Computed values

crystal & functional & log₁₀ of the gate current density J$_{g}$ [A/cm²] \\
\hline
TiC metal gate on 2.2 nm of HfO$_{2}$ over 0.4 nm of SiO$_{2}$ with 1 aluminum atom(s) in the capping plane, 3 oxygen-plane and 4 contact-plane sites vacant, and 1 nitrogen plus 2 oxygen atoms in the second plane & Tsu-Esaki tunnelling with the PBEsol/HSE06 barrier and PBEsol band mass & -6.21 \\
dielectric stack of 1.8 nm HfO$_{2}$ over 0.5 nm SiO$_{2}$ topped with HfN and containing 1 capping-plane strontium and 2 oxygen-plane nitrogen atoms & Tsu-Esaki tunnelling with the PBEsol/HSE06 barrier and PBEsol band mass & -2.05 \\
ZrN on 1.9 nm HfO2 and 0.7 nm SiO2, oxygen plane with 3 N, contact plane with 4 Ga & Tsu-Esaki tunnelling with the PBEsol/HSE06 barrier and PBEsol band mass & -7.12 \\
2.5 nm HfO$_{2}$ film on 0.5 nm SiO$_{2}$ with a top electrode of TiN, 2 N in the oxygen atomic layer and 2 Sc in the contact layer & Tsu-Esaki tunnelling with the PBEsol/HSE06 barrier and PBEsol band mass & -2.84 \\